We ran r2SCANh on CsNO2 [Amm2] and found that its calculated band gap is 3.8 eV.
We ran HSEsol on Sn2SI2 [C2/m] and found that its formation energy is -0.5 eV/atom.